With r²SCAN with HSE06 band edges, we obtain for N at the S position (N_S) in Y₂ZnS₄ in Pnma, #62 (Wyckoff 4c, x = 0.41, y = 0.25, z = 0.27) a luminescence band width at 300 K for capture of an electron by the defect with charge 0 of 0.44 eV. Calculations on a vacancy on the Se sublattice (V_Se) in Cu₂HgSiSe₂S₂ in Fmm2, #42 with DD-RSH-CAM yield an E(0/+2) - E_VBM of 0.45 eV, an E_CBM - E(0/+2) of 1.26 eV, an E(−1/0) - E_VBM of 1.50 eV and an E_CBM - E(−1/0) of 0.21 eV.